{"formula": "hexagonal NbN(10-10) on top of cubic Lu2O3(110)", "xc": "r²SCAN+rVV10 with HSE06 band edges", "remark": "this method failed a lab check: a barrier's change between two metals on one substrate", "electron Schottky barrier [eV]": 2.27, "hole Schottky barrier [eV]": 3.44}
{"formula": "IrO2(110)/single-layer phosphorene", "xc": "r²SCAN+rVV10 with HSE06 band edges", "remark": "the sheet didn't stay whole; this method failed a lab check: a barrier's change between two contacts, against spectra", "electron Schottky barrier [eV]": 0.306, "hole Schottky barrier [eV]": 1.211}